Task: estimate the LDA result for In$_{2}$Si$_{2}$Te$_{3}$S$_{3}$ (Cm) (remark: doubtful: it includes the strain energy of another functional's geometry).
Answer: energy of mixing from InSiTe3 and InSiS3 in the P-31m structure 16.58 meV/atom